Calculated properties

Formula & Space group & Case & Method & Remark & Result \\
\hline
Ni on Ta's site in amorphous Ni50Ta50 & - & mean over sites & PBEsol on r2SCAN geometries & not checked against measurements; a learned potential made the glass; only 2 sites gave a value; sites were chosen for an easy hop of the host's atom & binding energy to a neighboring Ta vacancy (positive = attractive) -0.54 eV; E$_m$ (hop into adjacent Ta vacancy) 0.54 eV \\
silicon dangling bond back-bonded to three oxygen atoms near the interface of SiO$_2$ with Si(110) & - & 4.3 Å into the amorphous SiO2 from interface 2, total charge 0, reaction: Si-H + H′2 → Si-H′ + HH′ & HSE06 & one path at one site in one model; a doubtful saddle; an unconfirmed saddle; this method missed its lab check & transition state (TS) energy with the non-interacting neutral passivated defect and H$_2$ gas molecule as the reference 2.73 eV \\
an SnS-type monolayer of SnSiSeTe (Si and Te above, Sn and Se below) & - & in a form with the polar displacement along the diagonal, on its own relaxed lattice & r2SCAN+rVV10 & not checked against measurements; the gap closes away from the polar form, so it's sensitive to the k-mesh & total-energy difference E − E(polar) 29.37 meV per 4-atom cell \\
Fe(C$_6$H$_4$NS)(C$_5$H$_5$) as a crystalline solid & - & molecular crystal, space group Pnma, 4 formula units per primitive cell & rev-vdW-DF2 & this method missed its lab check on differences between like compounds & Δ_subE_ZPE -3.1 kJ/mol \\
β-gallia & - & interstitial H next to Ga-site Li, on the Ga site with 4 O neighbours at a mean 1.84 Å, net spin 1 μB at charge 0 and 0 μB at charge -1 & HSE06 & - & (0/−1) defect level above the top of the valence band 1.34 eV; (0/−1) defect level below the bottom of the conduction band 2.87 eV \\
reaction Pt(CH2CHCH2)2* → Pt(CH2CHCH2)* + CH2CHCH2* on Si-terminated PtSi(011) (axes b < a < c) precovered with 5.7 I per nm² & - & 1.58 nm² cell & optB88-vdW//rev-vdW-DF2 & the same calculation in rev-vdW-DF2 missed its lab check on clean surfaces' barriers; the surface itself rearranges; the layer rearranges into a higher form than its reference, and a lower one may exist; an adsorbed state may be short-lived & barrier height from the adsorbed reactant to the transition state 0.21 eV \\
Ru(0001) with a quarter monolayer of atomic oxygen adsorbed at hcp hollows in a (2×2) arrangement & - & N atom (bonded to 2 C and Si) of intact adsorbed SiH2(NEt2)2, coverage 0.57 per nm² & r2SCAN ΔSCF on r2SCAN+rVV10 geometries & not checked against measurements; partly dissociated, with a bond stretched by over 18%; at best metastable, as a reacted form is lower; a bond of the surface opens & core-level N 1s binding-energy shift (relative to N bonded to 2 C and Si in gaseous SiH2(NEt2)2, after adding the adsorbate-free surface's work function) -0.21 eV; initial-state part of the N 1s shift (relative to N bonded to 2 C and Si in gaseous SiH2(NEt2)2, after adding the adsorbate-free surface's work function) 1.92 eV; final-state (screening) part of the N 1s shift (relative to N bonded to 2 C and Si in gaseous SiH2(NEt2)2, after adding the adsorbate-free surface's work function) -2.13 eV \\
ordered Hf$_{0.5}$Zr$_{0.5}$O$_2$ & Pc, no. 7 & Hf-site La next to O-site F, polar orthorhombic phase, Hf and Zr in alternate (001) planes, charge -1, spin 1/2, on the O site with 1 Hf and 2 Zr at a mean 2.11 Å, about C1 symmetry, nucleus: La with 7 O at 2.21 to 2.82 Å and 1 F at 2.44 Å, part of the defect, 3.83 Å from the atom with the most spin & PBEsol on HSE06 geometries & - & net spin within the atom's Voronoi cell 0.005 electrons \\
monoclinic HfO2(001) on amorphous SiO2 & - & Si atom (bonded to 4 O at 1.58 to 1.79 Å; 2.3 Å from the defect's centre; 6.2 Å into the amorphous SiO2 from the other interface) at an O vacancy (charge +2; 6.2 Å into the amorphous SiO2 from the interface) in a stack & HSE06 ΔSCF & atoms' shifts narrowly missed their lab check; one small model of the interface; includes a wider rearrangement of the stack; not converged with the cell's size; the frozen core made Si's shifts 12% too large in test molecules & Si 2p core-electron binding energy shift (ΔCEBE), zeroed at the interior average of the amorphous SiO$_2$ film without the defect 1.48 eV \\
amorphous oxide with a metal composition of In:Ga:Zn = 10:1:1 & - & O atom (bonded to 3 In and 1 Zn at 2.09 to 2.27 Å), defect-free, quenched sample 7 & r²SCAN & such values missed their lab check; a learned potential made the glass & ¹⁷O quadrupolar coupling constant C_Q -3.18 MHz; η$_Q$ 0.55 \\
otherwise H-covered 3C-SiC(001)-2×1 & - & reaction SiH2(g) + CH3* → CH2(SiH3)* (insertion in a surface bond) at a surface Si atom, a neighbouring Si bears H, 1.52 nm² cell & HSE06-D3(BJ)//r2SCAN+rVV10 & not checked against measurements & activation energy with respect to the adsorbed reactant 0.70 eV; activation energy for the back reaction 3.02 eV \\
Ge(111) covered by 1 ML Br (one per top Ge atom) & - & etch step (*Ge)3GeBr + Cl2(g) → (*Ge)2GeBrCl + *GeCl (Cl2 breaking the Ge-Ge back bond), 1.25 nm² cell & r2SCAN+rVV10 & not checked against measurements; an adsorbed atom ends beneath the surface & reaction energy from the separated reactants to the product, at the best site found 0.80 eV \\
gallium(III) nitride & - & Ga-site Sr, charge +1, spin 1, about Cs symmetry, nucleus: N with 4 Ga at 1.92 to 1.96 Å, 2.84 Å from the atom with the most spin, mean of 2 alike & PBEsol on HSE06 geometries & - & ¹⁴N Fermi contact hyperfine constant 0.92 MHz; ¹⁴N anisotropic hyperfine constant b (A∥ = a + 2b) 1.33 MHz; C$_Q$(¹⁴N) 0.34 MHz; net spin within the atom's Voronoi cell 0.054 electrons \\
the aqueous cleavage of the Si-Br bond of Si(SiH3)3-Br (a cluster model of silicon after a halogen's etch) by water & - & 4 further explicit waters, in pure water, associative path & PBE0-D3(BJ)/SMD//B3LYP-D4 & this method missed its lab check; no saddle was found, so a constrained structure stands in for it & first transition-state free energy referenced to the reactants at infinite separation (silicon–oxygen bond formation, 25 °C) 39.7 kJ/mol \\
gaseous Cu(nacnac)(SMe2) & - & name: (dimethyl sulfide)(N,N'-dimethyl-2,4-pentanediiminato)copper & PBE0-D3(BJ)//ωB97X-D3(BJ) & not checked against measurements; the ion is at best metastable & vertical detachment energy (VDE) of the anion as a loosely bound fragment complex 0.38 eV \\
zinc-blende GaAs & F-43m & Mo on Ga's site, net spin 1 μB at charge 0 and 0 μB at charge -1 & HISS & the spin is unsure; such values missed their lab check & vertical emission energy for radiative electron capture at charge state 0 0.18 eV; vertical absorption energy for exciting an electron from the defect at charge -1 to the conduction band 0.33 eV; vertical PL energy, valence band hole captured by the defect at q = -1 1.39 eV; Franck-Condon photoionization energy for hole release from charge 0 1.53 eV \\
gaseous AsCl2(NHtBu) & - & name: (tert-butylamino)dichloroarsine & CCSD(T)//ωB97X-D3(BJ) & not checked against measurements; the ion is at best metastable & IE_ad 8.72 eV \\
N at the Σ3 (111)[1-10] STGB in bcc W & - & 1.44 solute atoms per nm² & PBEsol & the same calculation in r2SCAN missed its lab check & segregation energy at the most favorable segregation site, referenced to the lowest-energy bulk W site (negative means segregation is favorable) -3.17 eV \\
individual Ni atom on the (110) surface of Al & - & - & transition-state theory on PBEsol with r2SCAN+rVV10's prefactor & the same calculation in r2SCAN+rVV10 missed its lab check on barriers; the adatom is metastable, as it's lower once it enters or rearranges the surface & hop frequency per pathway in the second easiest direction at 25 °C 8.9e-13 s⁻¹; hop frequency per pathway in the second easiest direction at 100 °C 7.8e-08 s⁻¹; hop frequency per pathway in the second easiest direction at 250 °C 0.033 s⁻¹; hop frequency per pathway in the second easiest direction at 400 °C 44 s⁻¹ \\
(0001)-oriented wurtzite Al$_{0.67}$Sc$_{0.33}$N between shorted (111)-oriented platinum electrodes & - & 8 cation planes thick, ordered alloy with zigzag chains of the rarer cation, fcc Pt strained to fit the film, abrupt single-domain model, polarized from bottom to top, with one N vacancy in the outermost layer at the bottom interface, one per 55 Å², neutral cell & PBEsol on r2SCAN+rVV10 geometries & not checked against measurements & defect formation energy of the vacancy (chemical potential from N$_2$ at 0 K, no correction applied) 1.06 eV \\
interstitial Co in amorphous ZrSiO$_4$ & - & charge -1, mean over cells' lowest sites & r²SCAN & a learned potential made the glass & Bader charge of Co 0.34 e; total magnetic moment 1 Bohr magnetons \\
m-zirconium oxide & - & Zr-site Ti next to O-site C, charge +2, on the O site with 3 Zr at 2.05 to 2.16 Å & r²SCAN & - & Bader atomic charge at a single O site (distance to defect centre: 1.7 Å) -1.21 e; Bader atomic charge at a single O site (distance to defect centre: 1.8 Å) -1.22 e; Bader atomic charge at a single O site (distance to defect centre: 2.3 Å) -1.34 e; Bader atomic charge at a single O site (distance to defect centre: 2.6 Å) -1.32 e; Bader atomic charge at a single Zr site (distance to defect centre: 2.8 Å) 2.64 e; Bader atomic charge at a single O site (distance to defect centre: 2.9 Å) -1.31 e \\
reaction Ni(cyclo[CCHCHCHCH])* → Ni* + cyclo[CCHCHCHCH]* on Ni-terminated δ-Ni2Si(100) (axes b < a < c) & - & - & harmonic transition-state theory on rev-vdW-DF2 & this method missed its lab check on barriers; an adsorbate's ring lies on the surface, and has nearly left its metal; the saddle has no imaginary mode on a rigid slab & log10(k$_f$/s⁻¹) at 200 °C 4.7; log10(k$_f$/s⁻¹) at 300 °C 6.1; log10(k$_f$/s⁻¹) at 400 °C 7.0 \\
aluminum nitride & - & Al-site Zr next to Al-site Ge, charge +1, spin 1/2, about Cs symmetry, nucleus: Al with 4 N at 1.87 to 1.92 Å, 2.94 Å from the atom with the most spin, mean of 2 alike & HSE06 & this charge is never the stable one; the isotropic part lacks core polarization & smallest-magnitude principal component of A(²⁷Al) 6.40 MHz; principal ²⁷Al hyperfine coupling of second-largest magnitude 7.62 MHz; ²⁷Al principal hyperfine constant A$_{ii}$ (largest in magnitude) 8.10 MHz \\
N$_{2}$H$_{4}$* dissociation to 2 NH$_{2}$* on Mo(321) pre-covered with 6.3 I atoms/nm² & - & 1.11 nm² cell & RPBE//rev-vdW-DF2 & not checked against measurements & ΔE$_{rxn}$ (species adsorbed separately) -2.61 eV \\
a 4-atom Ag cluster on hydroxylated monoclinic HfO2(-111), with 2.3 terminal OH and 2.3 bridging OH per nm² & - & unreacted with the surface & PBEsol & the same calculation in r2SCAN+rVV10 missed its lab check & energy of the heaped or upright form relative to the flat-lying form 0.38 eV \\
amorphous Ga-Zn oxide (Ga:Zn = 2:1) & - & O atom (bonded to 1 Ga and 3 Zn; 3.46 Å from the defect) at an O vacancy with one H 2.5 Å away (charge -1; as H on metal; the missing O was bonded to 2 Ga and 2 Zn; the metals nearest to the vacant site are Zn at 1.6 Å, Ga at 2.1 Å, Ga at 2.2 Å, Zn at 2.4 Å and Ga at 3.6 Å) & r²SCAN & not checked against measurements; a learned potential made the glass; metals trap two of the electrons; without the cell's charged background, about 0.2 eV higher per unit of positive charge; with the core hole its sign may differ & initial-state contribution to the O 1s binding energy shift from the average over O atoms in the defect-free film -0.33 eV; initial-state O 1s core-level shift (CLS) from the same atom's binding energy in the pristine structure -0.45 eV \\
amorphous oxide with a metal composition of In:Ga:Zn = 3:2:1 & - & H atom (of a hydroxyl; nearest O at 0.984 and 1.86 Å; its O has Zn at 1.97 Å (which has 5 O), Zn at 2.16 Å (4 O), In at 2.22 Å (6 O)) at interstitial H (charge +1; as a hydroxyl; nearest metals Zn at 2.4 Å, In at 2.5 Å, Zn at 2.5 Å, Ga at 2.6 Å and Zn at 2.7 Å) & LAK on r2SCAN geometries & such values missed their lab check, which had only other elements; a learned potential made the glass & ²H C_Q 0.232 MHz; η$_Q$ 0.08 \\
amorphous In-Ga-O with In:Ga = 2:1 & - & H atom (neighbours Ga at 1.55 Å (which has 4 O); nearest O at 2.56 and 2.61 Å) at an O vacancy holding one H (charge -1; as H on metal; the missing O was bonded to 1 In and 2 Ga; nearest metals Ga at 1.7 Å, Ga at 1.9 Å, In at 1.9 Å, In at 3.2 Å and In at 3.3 Å) & r²SCAN & such values missed their lab check, which had only other elements; a learned potential made the glass; it may ionize in a larger cell; metals trap two of the electrons, and in HSE06 such forms are almost never as stable as charge +1 & ²H C_Q 0.075 MHz; η$_Q$ 0.08 \\
platinum dialuminide & Fm-3m, no. 225 & Al-site Bi, rich limits set by the pure elements or spontaneous vacancies, ignoring other compounds & PBEsol on r2SCAN geometries & not checked against measurements & defect formation energy of dissolved Bi, Pt-rich chemical potentials, bulk Bi reference 0.46 eV; defect formation energy of dissolved Bi, Al-rich chemical potentials, bulk Bi reference 1.75 eV \\
amorphous oxide with a metal composition of In:Ga:Zn = 1:2:1 & - & O atom (of a hydroxyl; neighbours Zn at 2.02 Å (which has 4 O), In at 2.22 Å (6 O), In at 2.28 Å (6 O); H at 0.989 Å; 0.99 Å from the defect) at interstitial H (charge -1; as a hydroxyl; nearest metals Zn at 2.3 Å, Ga at 2.6 Å, In at 2.7 Å, In at 2.7 Å and In at 2.8 Å) & r2SCAN ΔSCF & a learned potential made the glass; metals trap two of the electrons, and in HSE06 such forms are almost never as stable as charge +1; includes a lasting rearrangement of the glass; without the cell's charged background, about 0.2 eV higher per unit of positive charge & ΔE$_B$(O 1s) with respect to the pristine-film O average 1.21 eV \\
bilayer of GaSe-type GaInS2 (S-Ga-In-S from the bottom) on ZrS2 in AbC AccA stacking & - & sites lettered from the bottom, anions in capitals, strained to a common lattice & optB86b-vdW & not checked against measurements & valence-band maximum (VBM) vs. vacuum above the slab -6.678 eV; conduction band edge E$_c$ relative to the vacuum level on the upper side -5.793 eV \\